AlZr6Nb6N15 (space group C2/m, #12) was studied in DFT-r2SCAN, where its net moment equals 0.00 μB per atom.
Within DFT-r2SCAN, ScPS (space group Pnma, #62) is found to have a net moment of 0.00 μB per atom.
ilmenite-type ZnMnO3 was studied in r2SCAN+U, where its net moment equals 0.60 μB per atom.
RhCu12Ga3 (space group Pmm2, #25) was studied in DFT-r2SCAN, where its net moment equals 0.00 μB per atom.
Li10Sr5Ge4SiO20 (space group C2, #5) was studied in DFT-r2SCAN, where its net moment equals 0.00 μB per atom.
Within r2SCAN+rVV10, Al2SbAs (space group C2, #5) is found to have a net moment of 0.00 μB per atom.
Within DFT-r2SCAN, cubic LaH2 is found to have a net moment of 0.00 μB per atom.
Bi3SbS6 (space group R-3m, #166) was studied in r2SCAN+rVV10, where its net moment equals 0.00 μB per atom.
Within DFT-r2SCAN, pyrochlore-type WO3 is found to have a net moment of 0.00 μB per atom.
Na2Cu(SO4)2 (space group C2/m, #12) was studied in r2SCAN+U, where its net moment equals 0.00 μB per atom.
RbLiBa2Th4CO3F12 (space group Cmmm, #65) was studied in r2SCAN+rVV10, where its net moment equals 0.00 μB per atom.
CdSiP2 (space group Pna21, #33) was studied in DFT-r2SCAN, where its net moment equals 0.00 μB per atom.
Rb13Ag2P5 (space group P-3m1, #164) was studied in r2SCAN+rVV10, where its net moment equals 0.00 μB per atom.
Within DFT-r2SCAN, Zr7W16SbO64 (space group R3) is found to have a net moment of 0.00 μB per atom.
Fe3Zn3B (space group Pm) was studied in DFT-r2SCAN, where its net moment equals 1.01 μB per atom.
NaSr2Zr2Zn8 (space group R3m, #160) was studied in DFT-PBEsol, where its net moment equals 0.00 μB per atom.